Simulation summary

## Y₆PtIn₂ [P-62m], Hf atom occupying an Y lattice site (14-fold site), on 1 of 18 sublattice sites
v2-sregTM results
electronic density of states near the Fermi level (within about 0.4 eV): 1.298 states/eV per atom

## Sn₃Ge₄ [P-1], Si atom occupying a Sn lattice site (site 3 of 3), on 1 of 12 sublattice sites
HSE06 hybrid DFT results
electronic density of states near the Fermi level (within about 0.4 eV): 0.034 states/eV per atom